Compound & Symmetry & System & Functional & Remark & Result \\
\hline
HgCd2SnS4 & Cmmm & in the HgPb2SnS4 lattice & DFT-HSE06 & - & density of states within about 0.2 eV of the Fermi level 0.127 states/eV per atom \\
Au2Cu7Sn3 & P3m1 & - & DFT-PBEsol & - & density of states within about 0.4 eV of the Fermi level 0.337 states/eV per atom \\
PbSi3 & Pmmn & - & DFT-PBEsol & - & volume 24.2 Å³/atom \\
Zn4O3S & I-42m & uniaxial strain ∥ [110]: +1.6%, transverse dimensions constant & DFT-r2SCAN & - & electron effective mass 0.17 m_e \\
Sr6TaO8 & Fm-3m & - & SevenNet-0 (machine-learned potential) & - & volume 17.9 Å³/atom \\
Al2SnS & I-42d & - & SevenNet-0 (machine-learned potential) & without LO-TO splitting & highest zone-center phonon 305 cm-1 \\
TiNbMo2O6 & R3 & - & DFT-r2SCAN & doubtful & magnetic moment 0.30 μB/atom \\
V5Se4 & I4/m & - & DFT-r2SCAN & - & formation energy -0.73 eV/atom \\
C5FeTe5 & C2/c & - & r²SCAN+rVV10 & - & volume 27.5 Å³/atom \\
YbPdAs & P-62m & under 2 GPa pressure & DFT-r2SCAN & doubtful: the pseudopotential, basis or grid may have caused an error & volume 18.5 Å³/atom \\
NiCo2CuAl4 & R-3m & - & PBEsol+DMFT & - & largest lasting moment of a d shell in the paramagnet 0.233 μB; largest instantaneous moment of a d shell 1.319 μB; mass enhancement of the quasiparticles 1.387 \\
Fr2KInCl6 & Fm-3m & - & DFT-HSE06 & - & onset of strong absorption (10 per μm) 5.960 eV; reflectance at 589 nm 6.165 %; refractive index at 589 nm 1.661; extinction coefficient at 589 nm 0.000; refractive index at 193 nm 1.698; extinction coefficient at 193 nm 0.215 \\
Fe2CoPt2Ni & P4mm & - & WC & - & density of states within about 0.2 eV of the Fermi level 1.067 states/eV per atom; spin polarisation near the Fermi level -65.96 %; largest spin moment on one atom 2.895 μB \\
IrGa & Pnma & - & DFT-r2SCAN & - & bulk modulus 154 GPa \\
BaSrSnO4 & Cmcm & - & vdW-DF2 & - & electron effective mass 0.38 m_e \\
Mn2Ge & P6_3/mmc & under uniaxial strain of -1% in the [0001] direction & PBEsol+DMFT & - & largest lasting moment of a d shell in the paramagnet 2.632 μB; largest instantaneous moment of a d shell 3.016 μB \\